First-principles data

compound, system, theory, remark, energy of substitution [eV]
chalcopyrite MgGeP₂, "gold-for-magnesium substitution (Au_Mg), 1 out of 10", mBEEF, doubtful: it includes the strain energy of another functional's geometry, 1.91